First-principles data

compound	case	theory	remark	result
initially bare monoclinic HfO2(-111), then modified (O replaced by S: 3.1 per nm²)	recoil ejection of HfS from the surface, kick along the outward normal to the group HfS as a whole with ligands that it shared with its neighbours, which has 4 Hf-O, 1 Hf-S and 1 S-Hf bonds to the surface and whose Hf lies 1.48 Å below the highest atom, 1.31 nm² cell at 0 K, one trajectory after a recoil of 17.27 eV	r2SCAN molecular dynamics	may be off, as the trajectory didn't conserve energy well	polar emission angle of HfS2 on clearing the surface 26 degrees; in-plane centre-of-mass kinetic energy of the HfS2 group as it comes free 0.15 eV; rotational and vibrational kinetic energy of HfS2 on leaving the surface 0.80 eV; E_kin of the slab at the instant the ejected HfS2 clears the surface 2.02 eV; maximum displacement magnitude among slab atoms when the HfS2 has just cleared the surface 0.77 Å
(100) face of Si0.5Ge0.5, 2×1 reconstructed and covered with one hydrogen per dimer atom, after gaining 4.9 HF units per square nanometer	recoil ejection of SiF3 from the surface, T = 0 K, supercell area 1.22 nm², one trajectory following a 4.797 eV outward normal recoil of the whole SiF3 species, with its Si atom 1.44 Å deeper than the topmost atom and 1 Si–Ge bond to the surface	r2SCAN molecular dynamics	may be off, as the trajectory didn't conserve energy well	polar emission angle of SiF3(GeH2) on clearing the surface 64 degrees; in-plane centre-of-mass kinetic energy of the SiF3(GeH2) group as it comes free 0.57 eV; rotational and vibrational kinetic energy of SiF3(GeH2) on leaving the surface 0.40 eV; E_kin of the slab at the instant the ejected SiF3(GeH2) clears the surface 0.68 eV; maximum displacement magnitude among slab atoms when the SiF3(GeH2) has just cleared the surface 1.08 Å